Computed values

crystal  space group  system  functional  density of states within about 0.4 eV of the Fermi level [states/eV per atom]
orthorhombic GaNZr3  No. 63  hydrogen-on-nitrogen substitution, 1 of 6 replaced  r2SCAN+D3(BJ)  0.600